| Crystal | Case | Functional | Ionization potential [eV] |
|---|---|---|---|
| lead selenite (PbSeO3) | atomically thin sheet, biaxial strain ε_∥ = +1.5% | PBE0@PBE | 7.21 |